Simulation summary

B2 WMo (Pm-3m) by EAM (force field) → longitudinal sound speed in the polycrystalline material 5.723 km s⁻¹, speed of sound (shear waves, polycrystal) 3.067 km s⁻¹, Debye temperature (elastic) 405.5 K